Computed values

LDA gives the neutral In vacancy (site 1 of 4) in ordered InP₀.₇₅Sb₀.₂₅ (space group P1) (32-atom cell, μi = μi(pure element)) (remark: doubtful: it includes the strain energy of another functional's geometry) an energy of formation of 2.57 eV.